Computed values

compound & case & functional & remark & result \\
\hline
a-Al2O3 with an OH site density of 7.2 sites/nm² & H2 adsorbed on a full inhibitor layer of 1,2,4-triazole (bound by triazole + OH* → C2H2N3* + H2O; 2.7 per nm²), surface cell area 1.11 nm² & ωB97M-V//r2SCAN+rVV10 & r2SCAN+rVV10 missed its lab check on layers' densities and losses; one patch of a glass that a learned potential made; the slab has a lower form & molecular E_ads, negative for exothermic adsorption -0.10 eV \\
Si & B_i center, charge 0, spin 1/2, about Cs symmetry, nucleus: Si with 1 B at 1.98 Å and 3 Si at 2.36 to 2.52 Å, part of the defect, 1.98 Å from the atom with the most spin & DD-PBE0 on HSE06 geometries & this charge is never the stable one & spin-up minus spin-down electron count in the atom's Voronoi cell 0.046 electrons \\
a-SiO2 with an OH site density of 4.1 sites/nm² & reaction O-H* + Ru(dmbd)(CO)3 → O-Ru(CO)3(dmbd·H)* (Ru(dmbd)(CO)3 = tricarbonyl(2,3-dimethylbutadiene)ruthenium) at a full inhibitor layer of butylphosphonic acid (bound by BuPO3H2 + OH* → PC4H10O3* + H2O; 3.4 per nm²), surface cell area 1.45 nm², p = 10 Pa & transition-state theory on r2SCAN+rVV10 & not checked against measurements; from a constrained structure, not a true saddle; one patch of a glass that a learned potential made; the slab has a lower form; with estimated vibrations & log10 of the attempt frequency for reaction from the adsorbed state in s⁻¹ at 250 °C 13.6; lg(k/s⁻¹) for the reaction starting from the adsorbed state, 250 °C -35.9 \\
isolated neutral Mn–Ta diatomic system & lowest state found, repulsive part of V(R), classical collision of moving Mn with stationary Ta, lab-frame projectile energy & scalar-relativistic r2SCAN & not checked against measurements & nuclear stopping cross section at 130 eV 176 eV Å²; nuclear stopping cross section at 391 eV 354 eV Å²; nuclear stopping cross section at 1304 eV 700 eV Å²; nuclear stopping cross section at 3911 eV 1160 eV Å² \\
Al_W in a-Ru46W28N26 & unweighted average over sites & PBEsol on r2SCAN geometries & not checked against measurements; a learned potential made the glass; only 1 site gave a value; sites were chosen for an easy hop of the host's atom & solute–vacancy binding energy for an adjacent W vacancy (positive = attraction) 0.34 eV \\
W at the coincidence interface of Rh(111) with β-Si3N4(0001) & one solute atom per 1.56 nm², matched at 25:3 surface cells, rotated by 30°, Si3N4 strained by 2% and 2% & r2SCAN & not checked against measurements; an idealized interface, with no sites tried inside the Si3N4; the host has moments that may be an artifact; may not be fully relaxed & E_seg^FS, solute from a bulk substitutional site in Rh to the Rh fracture surface (negative = binding) -0.42 eV \\
In(HO2)2(H2O)4+ + HO2- = In(HO2)3(H2O)3 + H2O (aqueous) & ligand, in any protonation state: peroxide & ωB97M-V/SMD//B3LYP-D4 with 12 explicit outer waters & this method missed its lab check; the method's mean absolute error on like measurements is 1.8 log units; a structure keeps a stray imaginary mode & log stability constant (log₁₀ K) at 25 °C 2.8; standard reaction free energy ΔG° at 25 °C -16.0 kJ mol⁻¹ \\
gas-phase dissociative ionization e⁻ + GaMe2(OH) → GaMe(OH) + CH3⁺ + 2 e⁻ & - & ωB97M-V//ωB97X-D3(BJ) & not checked against measurements & thermochemical threshold at 0 K 12.91 eV \\